DFT results

transition-state theory on r2SCAN+rVV10 (no better than guessing on published processes) run on W(110) (bare) against a-Si3N4 terminated by NH2 at 4.3 per nm² and NH at 4.3 per nm², initial uptake of Hf(NO3)4 after the inhibitor acetylacetone (enol) (100 Pa; a layer with a one-molecule gap in each cell wherever it stays), precursor at 10 Pa (remark: this method missed its lab check on sticking probabilities; first steps on ideal surfaces, not a film's selectivity; one patch of a glass that a learned potential made; the slab has a lower form; this approach missed its lab check on selectivity; uptake on Si3N4 may be too high; uptake on W(110) may be too high) finished: log10 of the ratio of the uptake rate on W(110) to that on Si3N4 at 150 °C = 0.0, log10 of the ratio of the uptake rate on W(110) to that on Si3N4 at 250 °C = 0.7, log10 of the ratio of the uptake rate on W(110) to that on Si3N4 at 350 °C = 1.7